Calculated properties

Within r2SCAN, intermetallic Ba4Mg3In (P4/mmm) is found to have a mean Bader basin volume (Ba) of 35.2 Å³, a mean Bader basin volume (Mg) of 46.2 Å³ and a mean Bader basin volume (In) of 48.8 Å³. intermetallic ZrPd6Sn (P4/mmm) was studied in r2SCAN (remark: metallic, and in good metals electrons carry most of the heat), where its bulk over shear modulus equals 2.38, its longitudinal sound speed equals 4.97 km/s, its transverse sound speed equals 2.58 km/s, its mean sound speed equals 2.89 km/s, its Debye temperature equals 341 K and its minimum lattice thermal conductivity equals 0.89 W/(m K).